DFT results

| formula | theory | remark | result |
|---|---|---|---|
| MoSe2 (0001) grown on BaTiSi3O9 (0001) | r2SCAN+rVV10 | - | work of separation 0.33 J/m²; shortest distance across 3.11 Å; interface dipole -0.33 eV |
| Cmc21 Cs2S3(110) on P-1 Bi4O7(010) | r2SCAN+rVV10 with HSE06 band edges | - | valence offset (film less substrate) 1.08 eV; conduction offset (film less substrate) 1.41 eV |
| NiAl (110)/anatase-type TiO2 (101) interface | r2SCAN+rVV10 with HSE06 band edges | - | electron barrier 0.13 eV |
| TaB (010) grown on Ta2O5 (111) | r2SCAN+rVV10 | this method failed a lab check: work of separation | work of separation 3.31 J/m² |
| LaCd (100) grown on Cu2HgSiTe4 (001) | r2SCAN+rVV10 | - | shortest distance across 3.00 Å; interface dipole -1.77 eV |
| Ag (001)/TaB (111) interface | r2SCAN+rVV10 | - | work of separation 2.66 J/m²; work of adhesion (at most twice the metal's surface energy) 2.59 J/m²; contact angle 0 degrees; spacing 2.02 Å |
| WSi2N4 monolayer/V (110) interface | r2SCAN+rVV10 | - | unrelaxed work of separation 1.084 J/m²; spacing 2.278 Å; work function of the contact 5.111 eV; change of vacuum level on adding the sheet -1.784 eV |
| diamond (001)/Fe3Si interface | r2SCAN with HSE06 band edges | this method failed its lab check | electron barrier 4.16 eV; hole barrier 1.14 eV |